layered hexagonal AlN co-doped with 8.33 cat% Zn and 8.33 cat% Zr, held flat, on a wurtzite-phase (0001) template at -3% epitaxial strain, single quasirandom Al40Zn4Zr4N48 supercell by HSE06 on r2SCAN+rVV10 geometries (remark: not checked against measurements) -> highest filled level relative to the wurtzite film's (aligned at the anions) 0.99 eV, lowest empty level relative to the wurtzite film's (aligned at the anions) 0.64 eV
(0001) surface of β-Si3N4 covered with NH2 (6.0 nm⁻²) and NH (6.0 nm⁻²), reaction N-Zr(C5H5)(NH2)(NMe2)* + NH3 → N-Zr(C5H5)(NH2)2* + HNMe2 (co-reactant's ligand exchange; following N-H* + ZrCp(NMe2)3 → N-Zr(C5H5)(NMe2)2* + HNMe2 and then N-Zr(C5H5)(NMe2)2* + NH3 → N-Zr(C5H5)(NH2)(NMe2)* + HNMe2; the grafted Zr is bonded to one NH of the surface), computational cell spanning 1.50 nm^2 by transition-state theory on rev-vdW-DF2//r2SCAN+rVV10 (remark: r2SCAN+rVV10 missed its lab check on barriers) -> log10 of the rate of crossing the barrier in s⁻¹ (from the gas at 1 Torr, per free site, 100 °C) -4.8, log10 of the rate of crossing the barrier in s⁻¹ (from the gas at 1 Torr, per free site, 200 °C) -3.2, log10 of the rate of crossing the barrier in s⁻¹ (from the gas at 1 Torr, per free site, 300 °C) -2.1, log10 of the rate of crossing the barrier in s⁻¹ (from the gas at 1 Torr, per free site, 400 °C) -1.4, log10 of the rate constant of crossing the barrier in s⁻¹ (from the adsorbed state, 100 °C) 1.1, log10 of the rate constant of crossing the barrier in s⁻¹ (from the adsorbed state, 200 °C) 3.5
interstitial Sr impurity in a-Si:H with hydrogen concentration of 10 at.%, ensemble mean over amorphous models, lowest-energy site in each by r2SCAN+rVV10 on r2SCAN geometries (remark: not checked against measurements; a learned potential made the glass; a charge between them is left out, as it didn't stay on the guest) -> transition level above valence band (+2/0) 0.53 eV
third transition state in the aqueous cleavage of the Si-Si bond of SiHF-Si on an edge of a ten-atom cage cut from silicon and capped with H, as on a (100) face (a cluster model of silicon) by F⁻ with NH4⁺, 3 further explicit waters, etchant at 1 mol/L, its parts already together, associative path; at this point: Si-O forms by ωB97M-V/SMD//B3LYP-D4 -> intrinsic atomic orbital charge on the central Si 1.34 e, intrinsic atomic orbital charge on the leaving Si -0.42 e, Si-O Wiberg bond order (forming bond) 0.19
substitutional Si on an Hf site near the amorphous HfO2/amorphous InGaZnO4 interface, 2.6 Å from interface 1 on the amorphous HfO2 side by HISS (remark: one site in one model; a metastable level in HSE06; includes a wider rearrangement of the stack; involves a charge at which the stack's own anions bond to each other; the same calculation in HSE06 missed its lab check) -> transition level above valence band of amorphous InGaZnO4 (+2/+1) 3.16 eV
wurtzite gallium(III) nitride (No. 186), arsenic-iron pair (As_N–Fe_Ga), charge -1, spin 2, about C1 symmetry, nucleus: Ga with 4 N at 1.90 to 1.96 Å, 3.23 Å from the atom with the most spin by PBEsol on HSE06 geometries -> quadrupole coupling eQVzz/h of ⁶⁹Ga -11.9 MHz, net spin on the atom (in its Voronoi cell) 0.011 electrons
amorphous SiO2 with a surface OH density of 4.1 nm⁻², band of the O-H stretch of hydrogen-bonded OH bonded to Si (the lower in wavenumber of 2 such; 2 modes per cell) at the reacting site after the step O-H* + Si(nPr)(OMe)3 → O-Si(OMe)3* + C3H8, slab model with a cell area of 1.5 nm² by r2SCAN+rVV10 (remark: such values missed their lab check in r2SCAN+rVV10; one small patch, and a learned potential made the glass; the product may have lower forms; rough for a hydrogen-bonded group) -> anharmonic wavenumber (Morse estimate) 3136 cm-1
•In≡P2O dangling bond with an added Cl, near the Al2O3/InP(001) interface with In termination, site in InP, distance to interface 2 = 0.3 Å, lower (001) face terminated by cations, next to Al2O3 by r2SCAN (remark: one site in one model; the defect moves or rebonds away from this site; the site was built around H, so may be tight; a lower structure may be missing; the passivant also bonds to other atoms; not checked against measurements) -> binding energy (positive if bound) relative to a free Cl atom (Fermi level at the VBM of InP) 2.63 eV, binding energy (positive if bound) relative to a free Cl atom (Fermi level at mid-gap of InP) 3.13 eV, binding energy (positive if bound) relative to a free Cl atom (Fermi level at the CBM of InP) 3.63 eV
monoclinic (P21/c) HfO2 with Be on 3.12% of the cation sites and compensating vacancies on 1.56% of the O sites, clamped to the polar phase's (111) plane at +2% biaxial strain, in its own lowest orientation, one quasi-random Hf31BeO63 cell by r2SCAN (remark: not checked against measurements) -> energy relative to the polar Pca21 film -19.5 meV per formula unit
(2×1) Si(100) with one hydrogen atom chemisorbed on each atom of the surface dimers, etch step Br2(g) → Br (on a further Si and a further Si) + Br (on a further Si), with the surface's Si-Si parted (the first reaction of Br2 near the Si-Si back bond of (*Si)2SiBr2; once the site has reacted with 1 HBr), lateral cell size: 1.18 nm² by HSE06-D3(BJ)//r2SCAN+rVV10 (remark: its k-points omit Γ, so the gap may be too wide) -> calculated gap of the thin slab with its surface states (before the step) 2.16 eV, highest occupied level of the slab (before the step, relative to vacuum) -5.67 eV, lowest unoccupied level of the slab (before the step, relative to vacuum) -3.51 eV, calculated gap of the thin slab with its surface states (at the transition state) 1.54 eV, calculated gap of the thin slab with its surface states (with the products adsorbed) 1.92 eV
amorphous phase of In-Ga-Zn-O with 2:3:1 cation stoichiometry, O atom (bonded to 1 In and 2 Ga; 3.07 Å from the defect) at an O vacancy (charge +2; the missing O was bonded to 3 In; nearest metals In at 2.2 Å, In at 2.4 Å, In at 2.7 Å, Ga at 2.8 Å and Zn at 3.3 Å) by LAK on r2SCAN geometries (remark: such values missed their lab check; a learned potential made the glass) -> quadrupole coupling C_Q of ¹⁷O 5.88 MHz
one molybdenum adatom on a 1×1 commensurate cobalt overlayer two atomic layers thick on Rh(111) by transition-state theory on r2SCAN+rVV10 with PBEsol's prefactor (remark: not checked against measurements; it's partly embedded in the top layer; functionals disagree on its spin; the added element's arrangement is assumed) -> rate per path of hopping in the easiest direction (25 °C) 2500 s⁻¹, rate per path of hopping in the easiest direction (100 °C) 180000 s⁻¹, rate per path of hopping in the easiest direction (250 °C) 2.3e+07 s⁻¹, rate per path of hopping in the easiest direction (400 °C) 3.4e+08 s⁻¹
rutile TiO2 (P42/mnm), Pt on Ti's site, charge -1, spin 1/2, about D2h symmetry, nucleus: O with 3 Ti at 1.95 Å, 4.55 Å from the atom with the most spin, mean of 2 alike by HSE06 -> isotropic ¹⁷O hyperfine coupling a -1.17 MHz, axial ¹⁷O hyperfine coupling b (A∥ = a + 2b) -1.10 MHz, quadrupole coupling eQVzz/h of ¹⁷O 1.53 MHz, field-gradient asymmetry η 0.57, net spin on the atom (in its Voronoi cell) 0.006 electrons, net p spin on the atom (in its PAW sphere) -0.004 electrons
amorphous Ga-Zn mixed oxide with a molar Ga-to-Zn ratio of 5:1, O atom (neighbours Ga at 1.82 Å (which has 4 O), Zn at 1.95 Å (4 O), Zn at 2.01 Å (4 O)), quenched, defect-free, sample ID 1, 1 eV broadening applied, energy calibrant: measured ZnO peak by r2SCAN with a full core hole (remark: such values missed their lab check; a learned potential made the glass) -> onset of the O K-edge absorption (where the cross-section reaches 0.25 Mb) 531.79 eV, centroid of the O K-edge absorption (over 528 to 548 eV) 538.71 eV, peak energy of the O K-edge absorption (1st of 3 peaks) 533.2 eV, peak energy of the O K-edge absorption (2nd of 3 peaks) 539.4 eV, peak energy of the O K-edge absorption (3rd of 3 peaks) 545.7 eV
gas-phase silylation MoH2Cp2 + Si2Cl6 → MoH(SiCl3)Cp2 + SiHCl3 by PW6B95-D3(BJ)//ωB97X-D3(BJ) (remark: not checked against measurements; part of the path wasn't followed, so the barrier may be higher) -> activation enthalpy at 298 K (from separated reactants, singlet path) 58.8 kJ/mol
ZrC (zirconium monocarbide) (No. 225), yttrium diffusion via vacancies, substitutional on the Zr site, paired with V_Zr by optB86b-vdW on r2SCAN geometries (remark: not checked against measurements; a lower path may be missing; activation energies built on it missed their lab check) -> migration barrier (in all three dimensions) 4.86 eV, top of the highest hop in which the guest moves (above the lowest guest-vacancy pair) 3.51 eV